Computed values

- hexagonal ScHfFe3Ir intermetallic (space group P6_3mc): GGA-PBE magnetic moment 0.00 μB/atom
- tetragonal TiCoBe3 intermetallic (space group P4/mmm): r²SCAN shear modulus μ 109 GPa, modulus of elasticity in tension 262 GPa
- triclinic silver rhenium oxide (Ag5Re3O12) (space group P1), no spin: r²SCAN formation enthalpy -1.19 eV atom⁻¹
- rhombohedral copper nickel fluoride (CuNiF6) (space group R-3), element: Li: r2SCAN+U Li intercalation capacity 110 mAh/g
- hexagonal cobalt oxide (CoO2) (space group P-62c): r2SCAN+U largest local moment 2.83 Bohr magnetons, saturation magnetic polarisation Js 0.00 T, min(E_non-FM) − EFM -591 meV per magnetic atom
- monoclinic In2 Ni5 O16 Si4 (space group C2/m): r2SCAN+U (remark: the magnetic order is undecided) largest local moment 1.70 Bohr magnetons, saturation magnetic polarisation Js 0.43 T, min(E_non-FM) − EFM 0.0 meV per magnetic atom
- pyrite-type SiAs2 (space group Pa-3): r²SCAN calculated density 5.32 g/cm³, signed distance to the hull of all other phases (positive above) 146 meV per atom, cohesive energy of the solid 3.44 eV atom⁻¹, N(EF) 0.15 per eV per atom [measured: SiAs2 (Pbam): density 4.3 g/cm³]
- monoclinic Hg2 I2 Te1 (space group Cc): HSE computed smallest direct band-gap energy Eg,dir 2.31 eV, calculated density 6.24 g/cm³, signed distance to the hull of all other phases (positive above) 12 meV per atom
- monoclinic lanthanum copper selenide (LaCuSe2) (space group P2_1/c): r²SCAN bulk modulus K 63 GPa
- trigonal yttrium magnesium sulfide (Y2Mg6S9) (space group P-31m): GGA-PBE mean atomic volume 20.2 Å^3/atom
- NdPS4 (space group I41/acd): r²SCAN (remark: 4f moments left out) magnetic moment 0.00 μB/atom
- CdSO4 (space group Cmcm): r²SCAN shear modulus μ 30 GPa, modulus of elasticity in tension 82 GPa